Calculated properties

a free-standing (0001) film of 7 cation layers cut from wurtzite (P63mc) ZnO, 2×2 cell, with 2 × (OH⁻ added on the positive face and H⁺ added on the negative face), doped with 1 Mg for Zn per 36 Å² cell, dopants in the outermost cation layer at the polarization's negative face | r2SCAN on r2SCAN+rVV10 geometries (remark: not checked against measurements) | solution energy (taking up rock-salt MgO and giving off wurtzite ZnO): 0.215 eV per Mg
free-standing (100) slab of polar orthorhombic (Pca21) HfO2 with 6 cation layers, polar axis along c, 1×2 supercell, clean surfaces, 1 Mg substituting for Hf in the second cation layer, 1 O vacancy, both per 51 Å² supercell | PBEsol on r2SCAN+rVV10 geometries (remark: not checked against measurements) | solution energy (taking up rock-salt MgO and giving off monoclinic HfO2): 0.775 eV per Mg | change on doping in the vacuum-level step (face near the dopants minus far face): 0.17 eV
slab model of the monoclinic ZrO2 (-111) surface (P21/c, free-standing, 6 cation layers), clean surfaces, 1 Mg substituting for Zr and 1 O vacancy per 44 Å² cell, dopants in the surface cation layer | r2SCAN on r2SCAN+rVV10 geometries (remark: not checked against measurements) | solution energy (taking up rock-salt MgO and giving off monoclinic ZrO2): 0.366 eV per Mg | change on doping in the vacuum-level step (face near the dopants minus far face): -0.24 eV
free-standing α-Al2O3(0001) slab (corundum, R-3c) with 7 cation layers, orientation referred to a 4.8 × 4.8 × 13.0 Å cell, 2×2 in-plane repeat, clean slab, 2 Mg replacing Al and 1 O vacancy per 78 Å² lateral cell, dopants at the surface cation layer | LDA on r2SCAN+rVV10 geometries (remark: not checked against measurements) | solution energy (taking up rock-salt MgO and giving off corundum): 1.005 eV per Mg | change on doping in the vacuum-level step (face near the dopants minus far face): -1.14 eV